Simulation summary

Crystal	System	Functional	Remark	Reaction threshold energy from thermochemistry at 0 K [eV]
gas-phase ion-pair formation e⁻ + SiF3(NHMe) → SiF3⁻ + NHMe⁺ (rearranged) + e⁻	-	CCSD(T)//ωB97X-D3(BJ)	not checked against measurements	8.42
gas-phase ion-pair formation e⁻ + NMe3 → NMe2⁺ + CH3⁻ + e⁻	parent molecule: trimethylamine	ωB97M-V//ωB97X-D3(BJ)	not checked against measurements; a ground state's spin is unsure; the ion is taken intact, though it has a lower isomer	12.05
gas-phase dissociative ionization e⁻ + ZnEt(nPr) → Zn(nPr) + C2H5⁺ + 2 e⁻	-	B2GP-PLYP-D3(BJ)//ωB97X-D3(BJ)	not checked against measurements	10.82
gas-phase dissociative electron attachment e⁻ + GeH2Et2 → GeHEt2⁻ + H	-	CCSD(T)//ωB97X-D3(BJ)	not checked against measurements	2.27
the gas-phase dissociative ionization e⁻ + SiF(OEt) → Si(OEt) + F⁺ + 2 e⁻	-	B2GP-PLYP-D3(BJ)//ωB97X-D3(BJ)	not checked against measurements	23.82
gas-phase dissociative ionization e⁻ + Ru(EtCp)Et(CO) → Ru(EtCp)Et⁺ + CO + 2 e⁻	-	PBE0-D3(BJ)//ωB97X-D3(BJ)	not checked against measurements	8.67
dissociative ionization of gaseous Ga(NH$_2$)$_3$ by electron impact to give Ga(NH$_2$)$_2$ + NH$_2$⁺ + 2 e⁻	-	r2SCAN-D4//ωB97X-D3(BJ)	not checked against measurements	14.65
the gas-phase ion-pair formation e⁻ + TeF3 → TeF2⁺ + F⁻ + e⁻	-	B2GP-PLYP-D3(BJ)//ωB97X-D3(BJ)	not checked against measurements	9.07
electron-induced dipolar dissociation of gaseous SiH$_3$SiH into SiH⁺ and SiH$_3$⁻	-	ωB97M-V//ωB97X-D3(BJ)	not checked against measurements	8.96
gas-phase dissociative electron attachment e⁻ + AlMe(O2CH) → Al(O2CH) + CH3⁻	-	CCSD(T)//ωB97X-D3(BJ)	not checked against measurements	1.77
the gas-phase dissociative ionization e⁻ + AlEtCl2 → AlCl2⁺ + C2H5 + 2 e⁻	-	ωB97M-V//ωB97X-D3(BJ)	not checked against measurements	11.15
the gas-phase dissociative electron attachment e⁻ + Ge(SH)4 → Ge(SH)3⁻ + SH	-	CCSD(T)//ωB97X-D3(BJ)	not checked against measurements	0.23
the gas-phase ion-pair formation e⁻ + GaCl(NEtMe) → Ga(NEtMe)⁺ + Cl⁻ + e⁻	-	ωB97M-V//ωB97X-D3(BJ)	not checked against measurements	6.13
the gas-phase dissociative ionization e⁻ + SiHClBr → SiClBr + H⁺ + 2 e⁻	-	CCSD(T)//ωB97X-D3(BJ)	not checked against measurements	15.60
electron-impact ion-pair formation from gas-phase Fe(C$_2$H$_4$)(CO)$_4$ producing Fe(C$_2$H$_4$)(CO)$_3$⁻ and CO⁺	-	B2GP-PLYP-D3(BJ)//ωB97X-D3(BJ)	not checked against measurements; the double hybrid and the other functionals disagree; spin-contaminated	15.40
the gas-phase dissociative ionization e⁻ + Si(nBu)Cl2 → Si(nBu)Cl + Cl⁺ + 2 e⁻	-	r2SCAN-D4//ωB97X-D3(BJ)	not checked against measurements	16.69
gas-phase dissociative ionization e⁻ + Si(O)MeF → Si(O)Me + F⁺ + 2 e⁻	-	r2SCAN-D4//ωB97X-D3(BJ)	not checked against measurements	23.81
the gas-phase dissociative ionization e⁻ + Ti(O)H2 → TiH2 + O⁺ + 2 e⁻	-	PBE0-D3(BJ)//ωB97X-D3(BJ)	not checked against measurements	20.54
the gas-phase dissociative ionization e⁻ + CrOCl3 → CrCl3 + O⁺ + 2 e⁻	-	B2GP-PLYP-D3(BJ)//ωB97X-D3(BJ)	not checked against measurements; spin-contaminated	17.46
gas-phase dissociative electron attachment e⁻ + InH(OtBu) → InH⁻ + OtBu	-	PBE0-D3(BJ)//ωB97X-D3(BJ)	not checked against measurements	1.50
gas-phase ion-pair formation e⁻ + Rh(C4H6) → Rh⁻ + 1,3-C4H6⁺ + e⁻	ligand: butadiene	r2SCAN-D4//ωB97X-D3(BJ)	not checked against measurements; an atom's spin-orbit lowering may be too small	9.85
dipolar dissociation (DD) channel e⁻ + SnH$_2$Br → H⁻ + [SnHBr]⁺ + e⁻ (gas phase)	-	ωB97M-V//ωB97X-D3(BJ)	not checked against measurements	9.78
dissociation of an isolated TaFCl$_3$ molecule into TaFCl$_2$ and Cl⁻ upon capture of a free electron	-	CCSD(T)//ωB97X-D3(BJ)	not checked against measurements; a ground state's spin is unsure	0.65
the gas-phase dissociative ionization e⁻ + SnPhCl3 → SnPhCl2⁺ + Cl + 2 e⁻	-	B2GP-PLYP-D3(BJ)//ωB97X-D3(BJ)	not checked against measurements	11.08